{"compound": "Ta9VMo6", "space_group": "Cm", "system": "distant dopant pair", "method": "PET-OMat-S (machine-learned potential)", "defect pairing energy (negative when pairing is favourable) [eV]": -0.073}
{"compound": "Mg11MnB4N12", "space_group": "Amm2", "system": "distant dopant pair", "method": "SevenNet-l3i5 (machine-learned potential)", "remark": "doubtful: the cell, or its vacuum, may be too small for this result", "defect pairing energy (negative when pairing is favourable) [eV]": 0.119}
{"compound": "Cu5Si10Ge2P13", "space_group": "Cm", "system": "short dopant–dopant distance", "method": "r2SCAN-L", "remark": "doubtful: it includes the strain energy of another functional's geometry", "defect pairing energy (negative when pairing is favourable) [eV]": -0.690}
{"compound": "Ga7AlSiAs7", "space_group": "P1", "system": "close pair", "method": "MACE-MPA-0 (machine-learned potential)", "defect pairing energy (negative when pairing is favourable) [eV]": 0.116}
{"compound": "W3AgRh8", "space_group": "P-1", "system": "intermediate pair configuration", "method": "hybrid DFT (HSE06)", "remark": "doubtful: it includes the strain energy of another functional's geometry", "defect pairing energy (negative when pairing is favourable) [eV]": -0.120}
{"compound": "Sn2Pb19S15Se6", "space_group": "P1", "system": "short dopant–dopant distance", "method": "BEEF-vdW", "remark": "doubtful: it includes the strain energy of another functional's geometry", "defect pairing energy (negative when pairing is favourable) [eV]": -0.057}
{"compound": "Ca2Co4Ga5Ge", "space_group": "P1", "system": "distant dopant pair", "method": "hybrid DFT (HSE06)", "remark": "doubtful: it includes the strain energy of another functional's geometry", "defect pairing energy (negative when pairing is favourable) [eV]": -0.099}
{"compound": "Ta4Nb2Si2C7P", "space_group": "Pm", "system": "short dopant–dopant distance", "method": "hybrid DFT (HSE06)", "remark": "doubtful: it includes the strain energy of another functional's geometry", "defect pairing energy (negative when pairing is favourable) [eV]": -3.886}
{"compound": "Ca2Rh2In7Sn", "space_group": "P1", "system": "short dopant–dopant distance", "method": "r2SCAN+rVV10", "remark": "doubtful", "defect pairing energy (negative when pairing is favourable) [eV]": 0.261}
{"compound": "Rh6Sn6SbS5", "space_group": "P-1", "system": "intermediate pair configuration", "method": "hybrid DFT (HSE06)", "remark": "doubtful: it includes the strain energy of another functional's geometry", "defect pairing energy (negative when pairing is favourable) [eV]": 0.170}
{"compound": "Ca2In4O7N", "space_group": "P1", "system": "distant dopant pair", "method": "SOGGA11", "remark": "doubtful: it includes the strain energy of another functional's geometry", "defect pairing energy (negative when pairing is favourable) [eV]": -0.026}
{"compound": "Co2S25", "space_group": "P1", "system": "far pair", "method": "PET-OMat-S (machine-learned potential)", "remark": "doubtful: it includes the strain energy of another functional's geometry", "defect pairing energy (negative when pairing is favourable) [eV]": -1.001}
{"compound": "Sc9Hf6As2N10", "space_group": "Cm", "system": "distant dopant pair", "method": "r2SCAN+SOC", "remark": "doubtful: it includes the strain energy of another functional's geometry", "defect pairing energy (negative when pairing is favourable) [eV]": -0.575}
{"compound": "AlIn8As9", "space_group": "Cm", "system": "short dopant–dopant distance", "method": "MS-B86bl", "remark": "doubtful: it includes the strain energy of another functional's geometry", "defect pairing energy (negative when pairing is favourable) [eV]": -0.019}
{"compound": "Na2ZrGe2SO6", "space_group": "P1", "system": "distant dopant pair", "method": "r2SCAN+D3(BJ)", "remark": "doubtful: the reference from which the result counts may be unsound", "defect pairing energy (negative when pairing is favourable) [eV]": 0.514}
{"compound": "Ta4B7P", "space_group": "Cmmm", "system": "close pair", "method": "hybrid DFT (HSE06)", "remark": "doubtful: it includes the strain energy of another functional's geometry", "defect pairing energy (negative when pairing is favourable) [eV]": -0.346}